According to SOGGA, La4Pd4CuAg in Pmma (2/2 superlattice) (remark: doubtful: it includes the strain energy of another functional's geometry) has a heat of formation of -0.52 eV atom⁻¹. According to sX-LDA, Cr3Si-type Nb3Sb has a near-Fermi-level density of states (DOS, window half-width ≈ 0.4 eV) of 0.586 states/eV per atom. At the PET-OMat-S (machine-learned potential) level, Mn2FeIr2CoAlGa in Pmm2 (1 + 1 superlattice) shows a polycrystalline shear modulus in the Voigt-Reuss-Hill approximation of 86.94 GPa, an E_VRH of 225.6 GPa, a highest Gamma-point phonon wavenumber of the calculated cell of 342.1 cm^-1, a Poisson's ratio (Voigt–Reuss–Hill average) of 0.298, a polycrystalline longitudinal sound velocity of 5.142 km/s and a S-wave velocity of the polycrystalline material of 2.760 km/s. According to r2SCAN, CrRh5 in P4/mmm has a near-Fermi-level density of states (DOS, window half-width ≈ 0.4 eV) of 1.161 states/eV per atom.